The reaction Al* + 3 F* + Sn(acac)2(g) → Al vacancy + AlF2(acac)(g) + SnF(acac)(g) at a top Al atom (originally bonded to 4 F and 2 O) on amorphous AlOF (in a rebuilt form of the surface, 1.39 nm² cell) was studied in HSE06-D3(BJ)//r2SCAN+rVV10 (remark: r2SCAN+rVV10 missed its lab check on which materials etch; one site of one small amorphous model), where its overall reaction energy per atom removed equals 3.85 eV.
A B atom occupying a Te lattice site (B_{Te}) in alpha-As2Te3 (Wyckoff position 4i, 3-fold coordinated by As, average bond length 2.80 Å) was studied in DD-RSH-CAM (remark: this charge state isn't settled), where its distance from the B atom to its nearest neighbour, As (charge +3) equals 2.03 Å, its displacement of the B atom from the lattice site (charge +3) equals 2.64 Å, its distance from the B atom to its nearest neighbour, As (charge +1) equals 2.03 Å and its displacement of the B atom from the lattice site (charge +1) equals 2.52 Å.
ScCu2Si2 (I4/mmm) (r2SCAN structure) was studied in PBEsol, where its mean Fermi velocity equals 7.26 ×10⁵ m/s.
A Mn atom occupying a Mg lattice site (Mn_{Mg}) in cubic MgO (Fm-3m, cubic) (q = +2, 3 unpaired spins) was studied in r2SCAN, where its on-site force constant of Mn (in any direction) equals 28.7 eV/Å².
Within r2SCAN on HSE06 geometries, the vacancy–H complex (V_{O}–H_{i}) in baddeleyite (ZrO2) (charge -2, spin 1/2, on the O site with 4 Zr at a mean 2.21 Å, about C1 symmetry, nucleus: O with 4 Zr at 2.10 to 2.31 Å and 1 H at 2.27 Å, 4.05 Å from the atom with the most spin) (remark: the sign means little, as η is near 1) is found to have a quadrupole coupling eQVzz/h of ¹⁷O of -0.77 MHz.
titanium at the Σ5 (001) twist grain boundary in face-centered cubic iridium (1 solute atom per 0.74 nm²) was studied in r2SCAN (remark: this method missed its lab check), where its segregation energy from a substitutional site in bulk Ir (negative if bound) (most stable site) equals -0.19 eV.
Within transition-state theory on HSE06-D3(BJ)//r2SCAN+rVV10, the reaction O-[C4H12NSi]* + MoOF4 → O-MoOF3* + [C4H12NSi]F at a full inhibitor layer of bis(dimethylamino)dimethylsilane (bound by SiMe2(NMe2)2 + H* → SiC4H12N* + C2H7N; 1.8 per nm²), less one molecule per cell, on amorphous Al2O3 with 7.2 OH per nm² (1.11 nm² cell, gas at 10 Pa) (remark: not checked against measurements; from a constrained structure, not a true saddle; one patch of a glass that a learned potential made; other bonds change too; the slab has a lower form; with estimated vibrations) is found to have a log10 of the net rate per site in s⁻¹, ignoring competing reactions (250 °C) of 4.2.
Within rev-vdW-DF2, HBr/Mo5Si3(110) (Si-terminated) is found to have a zero-point energy change on adsorption of -0.02 eV, a net Bader charge on the adsorbate of -0.25 e, a work function change on adsorption (one adsorbate per 1.01 nm²) of 0.41 eV and a highest harmonic wavenumber of the adsorbate of 1256 cm-1.
electron-impact polar dissociation of CoBr gas to Br⁻ + Co⁺ was studied in PBE0-D3(BJ)//ωB97X-D3(BJ) (remark: not checked against measurements; the double hybrid and the other functionals disagree), where its thermochemical threshold energy at 0 K equals 7.75 eV.
The reaction [C2H3O2]* + Ru(acac)2(CO)2 → [C2H3O2]Ru(acac)2(CO)* + CO (Ru(acac)2(CO)2 = bis(acetylacetonato)dicarbonylruthenium) at a full inhibitor layer of acetic acid (bound by AcOH + OH* → C2H3O2* + H2O; 3.4 per nm²) on amorphous SiO2 surface with an OH density of 4.1 nm⁻² (1.45 nm² surface unit cell) was studied in r2SCAN+rVV10 (remark: not checked against measurements; one patch of a glass that a learned potential made; the separated products may be too high; the slab has a lower form), where its reaction energy (from the separated reactants to the separated products) equals 0.67 eV.
An O atom (bonded to 3 Ga; 3.44 Å from the defect) at an O vacancy holding one H (charge +1; as H on metal; the missing O was bonded to 3 Ga; nearest metals Ga at 1.7 Å, Ga at 1.8 Å, Ga at 2.4 Å, Ga at 3.0 Å and Ga at 3.1 Å) in Ga2O3 in the amorphous state was studied in LAK on r2SCAN geometries (remark: such values missed their lab check; a learned potential made the glass; includes a lasting rearrangement of the glass), where its quadrupole coupling C_Q of ¹⁷O equals 3.42 MHz.
the aqueous conversion of [Hf(C2H3O2)(OH)3(H2O)2] (distorted octahedral, singlet, ligand bound by 1 carboxyl O) to [Hf(C2H3O2)(OH)3(H2O)2] (pentagonal bipyramidal, singlet, ligand bound by 2 carboxyl O) (ligand, in any protonation state: acetate) was studied in PBE0-D3(BJ)/SMD//B3LYP-D4 with no outer waters (remark: not checked against measurements), where its standard Gibbs energy change at 25 °C equals 15.3 kJ/mol.
Within r2SCAN, a Mo atom occupying a Ga lattice site (Mo_{Ga}) in monoclinic GaAl7N8 (Cm, monoclinic) (chemically ordered alloy) (remark: the spin is unsure) is found to have a unpaired electrons (charge +3) of 0.0, a unpaired electrons (charge +2) of 1, a unpaired electrons (charge +1) of 2, a unpaired electrons (charge -1) of 4, a unpaired electrons (charge -2) of 5 and a local moment on the Mo atom (charge +2, in its PAW sphere) of 0.80 μB.
Within r2SCAN with semicore states, a Ga atom (bonded to 5 O at 1.84 to 2.24 Å) in amorphous In-Ga-Zn oxide (In:Ga:Zn = 3:1:2) (defect-free, quenched sample 4) (remark: such values missed their lab check; a learned potential made the glass) is found to have a quadrupole coupling C_Q of ⁷¹Ga of 24.4 MHz.
Within r2SCAN molecular dynamics, one impact of a neutral 15 eV Ar atom on fluorinated monoclinic HfO2(-111), with 18.3 F per nm² (incident along the normal, on a line that passes 1.14 Å from F 1.0 Å above the top and 1.30 Å from Hf 0.5 Å below the top, slab at 0 K, at the moment of the greatest force on the projectile) (remark: one trajectory, not a mean) is found to have a force on the projectile of 12.1 eV/Å, a distance from the projectile to the nearest F atom of 1.84 Å and a depth of the projectile (below the host's highest atom, negative above it) of -2.09 Å.
adsorbed Mo cluster of size n = 5 on Rh(111) (lowest-energy 2D structure, lying flat) was studied in PBEsol, where its shortest Mo-Mo distance within the cluster equals 2.31 Å, its shortest distance to a surface Rh atom equals 2.46 Å, its net Bader charge on the cluster equals 1.87 e, its net Hirshfeld spin moment on the cluster equals 0.0 μB and its adhesion energy against the free cluster frozen in this shape (positive if bound) equals 17.78 eV.
An O atom (bonded to 2 In and 1 Ga at 1.82 to 2.15 Å) in reduced-density amorphous InGaZnO4 (ρ = 5.24 g cm⁻³) (quenched, defect-free, sample ID 5) was studied in r2SCAN with semicore states (remark: such values missed their lab check; a learned potential made the glass), where its quadrupole coupling C_Q of ¹⁷O equals 4.08 MHz.
Ge (Fd-3m) with Te on 1.56% of the Ge sites (6.8×10²⁰ cm⁻³) (periodic array of neutral dopants, at the undoped r2SCAN lattice, no spin-orbit coupling, conduction band edge taken at L) was studied in LAK on r2SCAN geometries (remark: not checked against measurements), where its energy of the conduction valley at Γ relative to the band edge (undoped host) equals 0.032 eV, its change on doping in the energy of the conduction valley at Γ relative to the band edge equals 0.029 eV, its energy of the conduction valley at 0.81 of the way from Γ to X relative to the band edge (undoped host) equals 0.301 eV and its change on doping in the energy of the conduction valley at 0.81 of the way from Γ to X relative to the band edge equals -0.085 eV.
Within binary-encounter-Bethe (BEB) theory on Hartree-Fock orbitals with an ωB97M-V threshold, gaseous SiF3Cl (name: chlorotrifluorosilane) (remark: not checked against measurements) is found to have a total electron-impact ionization cross section at 200 eV of 6.54 Å², a total electron-impact ionization cross section at 500 eV of 4.18 Å² and a total electron-impact ionization cross section at 1000 eV of 2.63 Å².
OH/H-terminated Si(100)-(2×1) (one of each per dimer, all OH on the same side of the dimer row) was studied in r2SCAN on r2SCAN+rVV10 geometries, where its electronic dielectric constant (in the middle of a thin slab, along its normal) equals 11.3.
clean C54-TiSi2(001) with adsorbed SiI4 (adsorbed without dissociation, 0.64/nm²) was studied in optB88-vdW (remark: partly dissociated, with a bond stretched by over 18%; the thin slab distorts; the surface is metastable, as it has a lower form; at best metastable, as a reacted form is lower in r2SCAN+rVV10; a bond of the surface opens), where its shortest bond from adsorbate I to surface Ti equals 2.75 Å.
Within r2SCAN on HSE06 geometries, Al on Si's site next to interstitial H in β-Si3N4 (P63/m) (charge -1, spin 1/2, about Cs symmetry, nucleus: N with 3 Si at 1.74 Å, 2.51 Å from the atom with the most spin) (remark: this charge is never the stable one) is found to have a quadrupole coupling eQVzz/h of ¹⁴N of -2.30 MHz and a net spin on the atom (in its Voronoi cell) of 0.039 electrons.
Within PBEsol ΔSCF on r2SCAN+rVV10 geometries, a Mo atom (in F5Mo; bonded to 5 F, and to Co of the surface) of the adsorbed product of the step MoF6 → MoF5* + F* on bare Co(0001) (coverage 1.19 per nm²) (remark: its lab check passed, but had no case like this; its calibration, in a metal, may not carry over; the product may have lower forms; about the mean of a spin-split line; less sure for a transition metal in a compound) is found to have a core-level Mo 3d5/2 binding energy (from the Fermi level, calibrated to one measured line) of 229.41 eV.
Within r2SCAN, Al,Ce-codoped m-Hf0.5Zr0.5O2 (P21/c), 12.5% Al and 6.25% Ce per cation site, compensating V_O on 3.12% of O sites (zero stress, one Hf13Zr13Al4Ce2O62 special quasirandom structure (SQS)) (remark: not checked against measurements) is found to have an energy relative to the polar Pca21 phase of -53.0 meV per formula unit.
Within harmonic transition-state theory on r2SCAN+rVV10//rev-vdW-DF2, RhH(CO)2* → Rh(CO)2* + H* on Al/Rh-terminated RhAl(110) (remark: the same calculation in rev-vdW-DF2 missed its lab check on barriers) is found to have a log10 of the forward rate constant in s⁻¹ (200 °C) of 11.8, a log10 of the forward rate constant in s⁻¹ (300 °C) of 12.1, a log10 of the forward rate constant in s⁻¹ (400 °C) of 12.3 and a log10 of the backward rate constant in s⁻¹ (300 °C, per site at unit coverages) of 7.9.
Within transition-state theory on HSE06-D3(BJ)//r2SCAN+rVV10, the ligand transfer F* + BBr3 → Br* + BFBr2, which hands Br to a top Al atom (originally bonded to 5 F) on alpha-AlF3 (01-12), 5-fold coordinated site (surface unit cell of 1.92 nm²) (remark: r2SCAN+rVV10 missed its lab check on barriers; a lower path may exist; the products lie above the transition state) is found to have a log10 of the rate of crossing the barrier in s⁻¹ (from the gas at 1 Torr, per free site, 350 °C) of 3.9, a log10 of the rate constant of crossing the barrier in s⁻¹ (from the adsorbed state, 150 °C) of 6.2, a log10 of the rate constant of crossing the barrier in s⁻¹ (from the adsorbed state, 250 °C) of 7.5 and a log10 of the rate constant of crossing the barrier in s⁻¹ (from the adsorbed state, 350 °C) of 8.5.
Within rev-vdW-DF2, the Au adatom defect in free-standing monolayer InSe (remark: such values missed their lab check) is found to have a transition level above valence band (+1/0) of 0.89 eV, a transition level below conduction band (+1/0) of 0.57 eV, a transition level relative to the vacuum level (+1/0) of -5.27 eV, a transition level above valence band (0/-1) of 1.48 eV, a transition level below conduction band (0/-1) of -0.02 eV and a transition level relative to the vacuum level (0/-1) of -4.67 eV.
SnO2 (P42/mnm) with Cl on 3.12% of the O sites (1.7×10²¹ cm⁻³) (periodic array of neutral dopants, at the undoped r2SCAN lattice, site symmetry mm2) was studied in r2SCAN (remark: not checked against measurements; another form is close in energy, and other methods may prefer it), where its lattice strain along c if the cell were freed equals 0.874 %, its lattice strain perpendicular to c if the cell were freed equals 1.159 %, its linear lattice strain per dopant density equals 6.17 Å³ and its calculated change in the band gap from the dopants' lattice strain alone equals -0.362 eV.
a single ruthenium adatom on Cu(100) whose surface layer is a quarter Mo was studied in PBEsol (remark: the added element's arrangement is assumed), where its distance to the nearest Cu atom (at the easiest hop's saddle) equals 2.31 Å, its height above the clean surface's outermost atom (at the easiest hop's saddle) equals 1.28 Å, its Bader charge (at the easiest hop's saddle) equals -0.34 e and its magnitude of its Hirshfeld spin moment (at the easiest hop's saddle) equals 0.00 μB.
The reaction Ru(tmm)(CO)3 → C7H5O3Ru* + H* (by C-H scission; Ru(tmm)(CO)3 = tricarbonyl(trimethylenemethane)ruthenium) at a full inhibitor layer of butanethiol (bound by BuSH → C4H9S* + ½ H2; 5.4 per nm²), less one molecule per cell, on bare Pt(111) (1.67 nm² cell, gas at 10 Pa) was studied in transition-state theory on rev-vdW-DF2//r2SCAN+rVV10 (remark: not checked against measurements; an unconfirmed saddle; with estimated vibrations), where its Arrhenius activation energy of the reaction from the adsorbed state (250 °C) equals 1.33 eV, its log10 of the rate constant of the reaction from the adsorbed state in s⁻¹ (250 °C) equals -1.1, its log10 of the reverse rate constant in s⁻¹ (250 °C) equals 9.2 and its log10 of the reaction probability per collision (250 °C) equals -14.8.
Within RPBE//rev-vdW-DF2, CHNH* → HCN* + H* on N/Ti-terminated TiN(100) (remark: not checked against measurements) is found to have a reaction energy (each species adsorbed separately) of 0.97 eV.
hexagonal MgCo6Ge6 (P6/mmm, hexagonal) (relaxed using the r2SCAN functional) was studied in r2SCAN, where its ballistic conductance per area (across the (0001) plane) equals 0.788 ×10¹⁵ S/m², its ballistic conductance per area (across the (10-10) plane) equals 0.192 ×10¹⁵ S/m², its ballistic conductance per area (across the (11-20) plane) equals 0.196 ×10¹⁵ S/m² and its ballistic conductance per area (across the (10-11) plane) equals 0.440 ×10¹⁵ S/m².